Calculated properties

rhombohedral NaSc2BiO6 (sodium scandium bismuth oxide) [R3], P = 8 GPa
functional: GGA-PBEsol
lowest ω_opt(Γ) (< 0 if imaginary): 156.6 1/cm

rhombohedral Na2TiTeO6 [R3], -0.8% isotropic strain within the (0001) plane
functional: MACE-MPA-0 (machine-learned potential)
lowest ω_opt(Γ) (< 0 if imaginary): 140.5 1/cm

orthorhombic intermetallic CaAuCu [Imm2]
functional: LDA
lowest ω_opt(Γ) (< 0 if imaginary): 62.74 1/cm

wurtzite zinc oxide, +1.2% isotropic strain within the (10-10) plane
functional: LDA
lowest ω_opt(Γ) (< 0 if imaginary): 87.12 1/cm

rhombohedral RbYIn2F6 (rubidium yttrium indium fluoride) [R3], P = 6 GPa
functional: PET-OMat-S (machine-learned potential)
lowest ω_opt(Γ) (< 0 if imaginary): 55.37 1/cm

orthorhombic intermetallic La2Ir2Ni [Immm]
functional: GGA-PBEsol
lowest ω_opt(Γ) (< 0 if imaginary): 63.19 1/cm

rhombohedral RbReCl6 (rubidium rhenium chloride) [R-3], -0.5% isotropic strain within the (10-10) plane
functional: SevenNet-0 (machine-learned potential)
lowest ω_opt(Γ) (< 0 if imaginary): 26.16 1/cm

LiSc2In [Cmcm]
functional: GGA-PBEsol
lowest ω_opt(Γ) (< 0 if imaginary): 37.51 1/cm

hexagonal YFI2 [P6_3/mmc], -3% isotropic strain within the (11-20) plane
functional: rVV10
lowest ω_opt(Γ) (< 0 if imaginary): 22.24 1/cm

trigonal SnVS3Se [P3m1]
functional: rVV10
lowest ω_opt(Γ) (< 0 if imaginary): -154.9 1/cm

Hf2ZnN [R-3m], -1.2% biaxial strain in the (0001) plane
functional: GGA-PBEsol
lowest ω_opt(Γ) (< 0 if imaginary): 115.1 1/cm

tetragonal YScV2O8 (yttrium scandium vanadium oxide) [I-4]
functional: GGA-PBEsol
lowest ω_opt(Γ) (< 0 if imaginary): 155.8 1/cm
average high-frequency dielectric constant: 5.601
n_avg (long-wavelength limit, mean over directions): 2.367
double refraction (n_e − n_o): -0.135